{"formula": "CoNi₅", "sg": "P4/mmm, #123", "case": "+1% biaxial strain in the (001) plane", "xc": "AM05", "magnetic moment [μB per atom]": 0.79}
{"formula": "MnFe₂MgN", "sg": "P4/mmm, #123", "case": "+2% biaxial strain in the (001) plane, other dimensions held", "xc": "HSE06", "density of states within about 0.2 eV of the Fermi level [states/eV per atom]": 0.272, "spin polarisation near the Fermi level [%]": -62.70, "largest spin moment on one atom [μB]": 3.129}
{"formula": "InNbP₂O₈", "sg": "C2/m, #12", "case": "at 6 GPa", "xc": "PBEsol", "computed smallest direct gap [eV]": 0.856}
{"formula": "Pd2CoIn", "sg": "P4/mmm", "xc": "PBEsol", "density of states within about 0.2 eV of the Fermi level [states/eV per atom]": 1.188, "mean Fermi velocity [10⁵ m/s]": 2.075, "spin polarisation near the Fermi level [%]": -82.50, "shear modulus (Hill average) [GPa]": 57.60, "Young's modulus (Hill average) [GPa]": 154.9, "elastic constant C11 [GPa]": 198.8}